D019 Fe3Sn [P63/mmc], +3.6% shear strain between [11-20] and [0001] | r²SCAN | mean distance to the nearest neighbour 2.543 Å | longest distance from Fe to its first shell of neighbours 3.011 Å
monoclinic ordered Ba2ZnSb1.5P0.5 [Cm, #8], keeping the Ba4Zn2As3P lattice | HSE06 | mean distance to the nearest neighbour 2.831 Å | mean distance from the Sb site to its 2 nearest neighbours 2.702 Å